Calculated properties

r2SCAN-D4//ωB97X-D3(BJ) run on gas-phase dissociative electron attachment e⁻ + GaMe(OtBu) → Ga(OtBu) + CH3⁻ (remark: not checked against measurements) finished: thermodynamic threshold energy at 0 K = 1.05 eV
ωB97M-V//ωB97X-D3(BJ) run on gas-phase ion-pair formation e⁻ + RhMe(CO)2 → RhMe(CO)⁻ + CO⁺ + e⁻ (remark: not checked against measurements) finished: thermodynamic threshold energy at 0 K = 14.20 eV